Calculated properties

Q: What does DFT-LDA give for InGaAl2S4Se2 (Cm) (remark: doubtful: it includes the strain energy of another functional's geometry)?
A: The energy relative to the composition-weighted average of InAlS2Se and GaAlS2Se in their Cmc21 forms is 4.700 meV atom⁻¹.